Simulation summary

Au3Na5O4 [I4/mmm] / DFT (PBE) / formation energy per atom -0.87 eV per atom